Formula & Space group & Case & Functional & Remark & Result \\
\hline
clean (110)-oriented NiAl surface & - & surface Ni atom (bonded to 6 Al and 4 Ni, and to Hf of the adsorbate; 0.2 Å below the adsorbate-free surface's top heavy atom) beside intact adsorbed HfCl4, surface coverage 1.08 nm⁻² & r²SCAN+rVV10 & - & shortest Ni–Al bond 2.41 angstrom; longest Ni-Al bond distance 2.52 angstrom; shortest Ni–Ni bond length 2.76 angstrom; Ni-Ni bond length (max) 2.88 angstrom; substrate–adsorbate bond distance d(Ni–Hf) 2.39 angstrom \\
gas-phase dissociation GaPhCl2⁻ → GaPhCl + Cl⁻ & - & - & ωB97M-V//ωB97X-D3(BJ) & not checked against measurements & dissociation energy (T = 0 K) 2.10 eV \\
bare Ru(0001) surface & - & reaction Hf(NMe2)4 → C8H23HfN4* + H* (by C-H scission; Hf(NMe2)4 = tetrakis(dimethylamido)hafnium) at a full inhibitor layer of (dimethylamino)trimethylsilane (bound by SiMe3(NMe2) → SiC5H14N* + ½ H2; 1.9 per nm²), 1.57 nm² surface unit cell & r²SCAN+rVV10 & the inhibitors move aside, over an unknown barrier & transition-state C–H distance (reacting atoms) 1.72 angstrom; transition-state H–Ru distance (reacting atoms) 1.70 angstrom; transition-state C–Ru distance (reacting atoms) 2.57 angstrom \\
rhombohedral YOF & R-3m & C on O's site & r2SCAN meta-GGA & the spin is unsure & unpaired electron count at charge +6 0.0; unpaired electron count at charge +4 0.0; unpaired electron count at charge +2 2; unpaired electron count at charge +1 1; unpaired electron count at charge 0 2; unpaired electron count at charge -1 1 \\
TaI* + NH₂* formation from Ta(NH₂)I* on the (101̄1) plane of ε-TaN with a terminating N layer & - & - & rev-vdW-DF2 & this method missed its lab check & forward barrier Ea,fwd, referenced to the adsorbed reactant 0.70 eV \\
Ti(CH3CH(CH3)O) adsorbed on Al-terminated γ-TiAl(110) & - & - & optB88-vdW//rev-vdW-DF2 & the same calculation in rev-vdW-DF2 missed its lab check & formation energy referenced to solid Ti and gas-phase CH₄, H₂O and H₂ 0.41 eV \\
3C-SiC & - & Y(Si), -1 charge state, 1 × 10²⁰ defects per cm³, excluding phonon scattering by free carriers & HSE06 (partly with r²SCAN force constants) + T-matrix and Boltzmann transport & the same calculation in r2SCAN missed its lab check on dopants that give free carriers; the defect's scattering is probably a little low; may not be converged in the phonon mesh; from a small supercell, whose images affect the defect strongly & phonon thermal conductivity degradation (T = 300 K) 62 %; increase in thermal resistivity at 300 K 3.1 m K/kW \\
slab model of the orthorhombic Pca21 Hf₀.₅Zr₀.₅O₂ (010) surface (free-standing, 6 cation layers) & - & peroxide-forming O adatoms at a coverage of 2 per 27 Å² on each side, polar axis along [001], Hf and Zr on alternating planes & r²SCAN+rVV10 & not checked against measurements & average Bader charge per cation in cation layer 1 from each surface, both sides averaged 2.59 e; average Bader charge per cation in cation layer 2 from each surface, both sides averaged 2.67 e; average Bader charge per cation in cation layer 3 from each surface, both sides averaged 2.67 e \\
HF + Si(OH)₃(CH₂OH) reaction yielding CH₃OH + SiF(OH)₃ in water & - & 1 M undissociated species in pure water, implicit solvent only & ωB97M-V/SMD//B3LYP-D4 & checked against only a few measurements; the continuum hydrates HF too weakly & ΔG of reaction (25 °C) -152.4 kJ mol⁻¹; electronic energy of reaction -148.8 kJ mol⁻¹ \\
H₂PO₄⁻-induced Si–O bond scission in Si(OSiH₃)₂(CH₃)–OSiH₃ (low-k OSG cluster model) in aqueous solution & - & associative pathway, 3 additional explicit waters, etchant concentration 1 mol/L & ωB97M-V/SMD//B3LYP-D4 & this method missed its lab check & Gibbs free energy barrier at 25 °C (largest rise from the reactants or any preceding minimum) 76.2 kJ mol⁻¹; log10(k_Eyring/s⁻¹) per bond at 25 °C with 1 mol/L etchant -0.5; log k2 (Eyring, per bond, k2 in M⁻¹ s⁻¹, 25 °C, infinite dilution) -0.5 \\
rs-AlN with 27.1 cation% Sc & - & cell and ions relaxed to zero stress, single Al₃₅Sc₁₃N₄₈ SQS cell & r²SCAN+rVV10 & this method missed its lab check & energy difference from the wurtzite phase, E − E_wurtzite 143.0 meV per formula unit \\
gaseous InF3(SMe2) & - & name: (dimethyl sulfide)trifluoroindium & ωB97M-V//ωB97X-D3(BJ) & - & cation relaxation energy, E(relaxed) − E(at neutral geometry), for a cation in loosely bound fragments -1.54 eV; E(anion//anion) − E(anion//neutral) -1.31 eV \\
the aqueous cleavage of the Si-O bond of Si(OSiH3)3-OH (a cluster model of SiO2) by HCl & - & 3 further explicit waters, etchant at 1 mol/L, its parts already together, an alternative to the lowest path found, associative path & ωB97M-V/SMD//B3LYP-D4 & this method missed its lab check & Gibbs free energy barrier at 25 °C (largest rise from the reactants or any preceding minimum) 79.6 kJ mol⁻¹ \\
amorphous In-Ga-Zn-O (In:Ga:Zn = 1:4:1) & - & In atom (bonded to 5 O; 2.69 Å from the defect) at an O vacancy holding two H (charge +2; as one H on metal and a hydroxyl; the missing O was bonded to 3 Ga; nearest metals Ga at 1.8 Å, Ga at 2.4 Å, Ga at 2.8 Å, Ga at 2.9 Å and Ga at 3.1 Å) & r2SCAN meta-GGA & such values missed their lab check, which had only other elements; a learned potential made the glass & quadrupole coupling constant C_Q of ¹¹⁵In -236 MHz; EFG tensor asymmetry 0.54 \\
amorphous In-Ga-Zn-O (In:Ga:Zn = 10:1:1) & - & O atom (bonded to 2 In and 1 Ga; 2.65 Å from the defect) at interstitial H (charge +1; as a hydroxyl; nearest metals In at 2.5 Å, In at 2.6 Å, Zn at 2.8 Å, In at 3.1 Å and Ga at 3.3 Å) & LAK on r²SCAN geometries & such values missed their lab check; a learned potential made the glass; the sign means little, as η is near 1 & ¹⁷O QCC (C_Q) -4.50 MHz \\
O vacancy in amorphous In–Ga–Zn–O with a cation ratio In:Ga:Zn of 2:3:1 & - & sample #4 (174 atoms), Fermi level at the CBM, relative to ½O₂ & HSE06 hybrid DFT & a learned potential made the glass; not checked against measurements & minimum formation energy among the sites for charge 0 2.57 eV \\